Compound & Space group & Functional & ion-clamped dielectric constant (r²SCAN) \\
\hline
orthorhombic LaPbCsF$_{6}$ & Imm2 & r²SCAN & 2.61 \\
ZnAl2Te4 & I-4 & r²SCAN & 7.37 \\
cubic Ga$_{8}$SbP$_{7}$ & F$\bar{4}$3m & r²SCAN & 10.06 \\
orthorhombic CdLi$_{2}$GeO$_{4}$ & Pmn2$_{1}$ & r²SCAN & 3.29 \\
GeNb2O6 & C2/c & r²SCAN & 6.05 \\
monoclinic CrLa$_{2}$O$_{6}$ & C2/c & r²SCAN & 4.56 \\
tetragonal GaCd$_{2}$CuTe$_{4}$ & I$\bar{4}$ & r²SCAN & 9.39 \\
tetragonal MgCu$_{2}$SiTe$_{4}$ & I$\bar{4}$ & r²SCAN & 9.72 \\
orthorhombic Ca$_{2}$BiO$_{6}$As & Cmc2$_{1}$ & r²SCAN & 3.55 \\
SrGeTeO6 & P312 & r²SCAN & 3.22 \\
monoclinic CdP$_{4}$ (cadmium tetraphosphide) & P2$_{1}$/c & r²SCAN & 11.28 \\
NaTlS2 & Pna21 & r²SCAN & 5.09 \\